Computed values

Task: estimate the r2SCAN+rVV10 result for CsRbPb2Br6 (I-42m).
Answer: density 4.76 g/cm³, energy above competing phases 29 meV/atom and cohesive energy 3.12 eV/atom

Task: estimate the DFT (r2SCAN) result for MgLuLiN2 (P3m1).
Answer: volume 11.4 Å³/atom

Task: estimate the DFT (r2SCAN) result for BaAg2Sb2 (I4/mmm).
Answer: net moment 0.00 μB/atom

Task: estimate the r2SCAN+rVV10 result for CuPt-ordered AlInP2 (R3m).
Answer: energy of formation -0.51 eV/atom

Task: estimate the DFT (r2SCAN) result for B2 AlSc (Pm-3m).
Answer: net moment 0.00 μB/atom

Task: estimate the DFT (PBE) result for In9Th7 (I4/mmm).
Answer: energy of formation -0.28 eV/atom

Task: estimate the the Bethe-Salpeter equation (on r2SCAN's bands) result for caesium tungstate (Pnma) (gap: G0W0).
Answer: binding energy of the lowest singlet exciton by the Bethe-Salpeter equation 2.764 eV, height of the first bright exciton above the lowest singlet 324 meV, separation of the lowest singlet from the first that isn't dark 324 meV, total oscillator strength of the first bright exciton 0.10 per nm³, best-polarised oscillator strength of the first bright exciton 0.3 per nm³ and height of the lowest singlet exciton above the lowest triplet 420.4 meV

Q: What does DFT (r2SCAN) give for Pt2Y (Cmcm)?
A: The spin polarisation of the current, negative for the minority spin is 0.0 %.

Task: estimate the DFT (r2SCAN) result for SrTa2O6 (Pnma).
Answer: density 7.64 g/cm³, energy above competing phases -30 meV/atom and cohesive energy 7.16 eV/atom

Task: estimate the phonons alone in r2SCAN, at 300 K result for Nb4ZnGaC2 (P-6m2).
Answer: mean free path of electrons at 300 K in r2SCAN 5.3 nm

Q: What does DFT (r2SCAN) give for Sr4SnTe5 (Imm2)?
A: The volume is 37.0 Å³/atom.

Q: What does DFT (r2SCAN) give for ZnCuP (F-43m)?
A: The volume is 14.9 Å³/atom.

Task: estimate the DFT (r2SCAN) result for Ga2MgGe2O8 (Cmce).
Answer: energy of formation -2.09 eV/atom

Task: estimate the DFT (r2SCAN) result for YSb2Te (Cmcm).
Answer: share of sunlight that a flat surface absorbs 47 %, plasmonic quality −ε1/ε2 at 633 nm 0.00, reflectance at 633 nm 55 %, transmittance of daylight through a film 10 nm thick 26 %, contrast of the reflectance between polarisations at 633 nm 30 points and mean ε2 of the transitions between bands from 800 to 2500 nm 16.8

Q: What does DFT (r2SCAN) give for indium oxide iodide (Pmmn)?
A: The mean hole mass within the layers in r2SCAN is 0.67 mₑ.

Q: What does DFT (PBEsol) give for dihafnium silicide (I4/mcm)?
A: The phonon-limited resistivity at 300 K along the best direction is 13.35 μΩ cm, the ratio of the highest to the lowest resistivity by direction is 2.52 and the resistivity at 300 K of a square wire 8 nm wide is 20.8 μΩ cm.